Calculated properties

MS2 predicts that tetragonal AlRu3Ti2 (P4/mmm) has a density of states within about 0.2 eV of the Fermi level of 0.396 states/eV per atom.
PET-MAD-S 1.6 (machine-learned potential) predicts that Zn2ZrO4 (Imma) has a bulk modulus of 156 GPa.
PET-OMat-S (machine-learned potential) gives ZrRhCoAl (F-43m) (remark: not the ground state) a bulk modulus of 164 GPa.
r2SCAN predicts that tetragonal Co2Sn2Sr (I4/mmm) has a density of states within about 0.2 eV of the Fermi level of 0.568 states/eV per atom.